DFT results

formula & method & remark & activation barrier from the separately adsorbed reactants [eV] \\
\hline
surface reaction CH2C(C)CH2(ads) + O(ads) → CH2C(C)CH(ads) + OH(ads) on Mo(111) & r2SCAN+rVV10//rev-vdW-DF2 & the same calculation in rev-vdW-DF2 missed its lab check & 0.94 \\
surface reaction CH3C(O)C(CH)CH2(ads) + O(ads) → CH2C(CH)C(CH2)O(ads) + OH(ads) on Ru(10-11) & rev-vdW-DF2 & this method missed its lab check; the barrier may be too low, as DFT didn't follow the whole path & 1.34 \\
the reaction Ir(CH2CHCHCH2)(Cp)* + O* → Ir(CH2CHCHCH2)* + cyclo[CH(O)CHCHCHCH]* on Ir(111) & r2SCAN+rVV10//rev-vdW-DF2 & the same calculation in rev-vdW-DF2 missed its lab check; the path may rise further; only an estimate, as no saddle converged & 0.99 \\
reaction RhCl* + H* → Rh* + HCl* on Rh(211) & r2SCAN+rVV10//rev-vdW-DF2 & the same calculation in rev-vdW-DF2 missed its lab check; freeing the products takes more than this barrier; only an estimate, as no saddle converged; the slab's lower magnetic state isn't used; a reactant or product has no intact minimum & 2.09 \\